DFT results

r²SCAN gives RhTi₃C₂ (P6₃/mmc) a (ρλ)_max (worst transport axis) of 28.2 ×10⁻¹⁶ Ω m². r²SCAN predicts that Sn₃Ir₂Y₃ (Cmcm) has a (ρλ)_max (worst transport axis) of 35.8 ×10⁻¹⁶ Ω m². r2SCAN+rVV10 gives InLa₃Sb (Fmmm) a (ρλ)_max (worst transport axis) of 65.4 ×10⁻¹⁶ Ω m² and a current spin polarization of -4 %. r²SCAN gives Ru₃CoZr₄ (P4/mmm) a (ρλ)_max (worst transport axis) of 24.8 ×10⁻¹⁶ Ω m² and a current spin polarization of 12 %. r²SCAN gives AlZn₂Sr₅ (I4/mcm) a (ρλ)_max (worst transport axis) of 85.8 ×10⁻¹⁶ Ω m² and a current spin polarization of 22 %. r²SCAN predicts that Al₄CoSc (Pmma) has a (ρλ)_max (worst transport axis) of 34.2 ×10⁻¹⁶ Ω m². r²SCAN gives Ga₃Nb₄Ta₂C₃ (C2/c) a (ρλ)_max (worst transport axis) of 32.5 ×10⁻¹⁶ Ω m². r²SCAN predicts that TmZn2 (Imma) has a (ρλ)_max (worst transport axis) of 19.1 ×10⁻¹⁶ Ω m². r²SCAN gives FeCrB₂ (Amm2) a (ρλ)_max (worst transport axis) of 13.5 ×10⁻¹⁶ Ω m² and a current spin polarization of -31 %. r²SCAN gives InZn₂Sc₂ (Cmmm) a (ρλ)_max (worst transport axis) of 14.1 ×10⁻¹⁶ Ω m². r²SCAN predicts that Ti₅SiSb₂ (I4/mcm) has a (ρλ)_max (worst transport axis) of 28.7 ×10⁻¹⁶ Ω m². r²SCAN predicts that BaNiPdAs2 (I-4m2) has a (ρλ)_max (worst transport axis) of 36.2 ×10⁻¹⁶ Ω m². r²SCAN predicts that Pd₁₇Ca₂ (R-3m) has a (ρλ)_max (worst transport axis) of 15.6 ×10⁻¹⁶ Ω m². r²SCAN predicts that Ru2GaGe (P4/mmm) has a (ρλ)_max (worst transport axis) of 9.43 ×10⁻¹⁶ Ω m². r²SCAN predicts that Sn₂Pt₇MgP₂ (I4/mmm) has a (ρλ)_max (worst transport axis) of 24.8 ×10⁻¹⁶ Ω m². r2SCAN+rVV10 gives CuAgPSe₄ (I-4) a (ρλ)_max (worst transport axis) of 32.4 ×10⁻¹⁶ Ω m². r²SCAN gives Rh2Ir (Immm) a (ρλ)_max (worst transport axis) of 4.78 ×10⁻¹⁶ Ω m². r²SCAN predicts that Cu₄Pt₃ (R-3) has a (ρλ)_max (worst transport axis) of 12.5 ×10⁻¹⁶ Ω m². r²SCAN predicts that Cu₂Sr₃O₇ (I4/mmm) has a (ρλ)_max (worst transport axis) of 144 ×10⁻¹⁶ Ω m² and a current spin polarization of 4 %. r²SCAN predicts that Al₃CoNb₃Ge₂ (P-62m) has a (ρλ)_max (worst transport axis) of 47.6 ×10⁻¹⁶ Ω m². r²SCAN predicts that Ga₂Ca₅ (Ibam) has a (ρλ)_max (worst transport axis) of 258 ×10⁻¹⁶ Ω m². r²SCAN gives Mg6Pd2In (Immm) a (ρλ)_max (worst transport axis) of 20.6 ×10⁻¹⁶ Ω m². r²SCAN gives Hf2AgGa3 (Cm) a (ρλ)_max (worst transport axis) of 27.3 ×10⁻¹⁶ Ω m². r²SCAN predicts that ZnPt₈Rh₂ (C2/m) has a (ρλ)_max (worst transport axis) of 12.3 ×10⁻¹⁶ Ω m² and a current spin polarization of 4 %.